First-principles data

Calculations on a (111) film of Fe₃Pt (roughly 9 Å in thickness, outermost Fe sites occupied by Mn) with PW91 yield a N(E) within ~0.2 eV of E_F of 1.129 states/eV per atom and a largest local spin magnetic moment μ_spin of 3.502 μ_B.
Calculations on Mo3SeS5 [Cm] with PBE+D3(BJ) yield a wavenumber of the lowest-lying optical phonon at the Brillouin zone centre (negative if imaginary) of 163.4 1/cm.